The (11-20) surface of Ga2BSbAs2 in P3m1 (7.8 Å film) was studied in HSEsol, where its CBM depth below vacuum equals 4.05 eV. The (110) surface of AlTaO4 in I41md (9.2 Å film) was studied in HSE06@PBE, where its CBM depth below vacuum equals 4.23 eV. the AlInAsSb(11-20) surface in #160 (8.8 Å slab) was studied in DFT-PBEsol, where its CBM depth below vacuum equals 3.95 eV. the AlInSb<sub>2</sub>(11-20) surface in #160 (11.4 Å slab) was studied in r2SCAN+rVV10, where its CBM depth below vacuum equals 4.11 eV.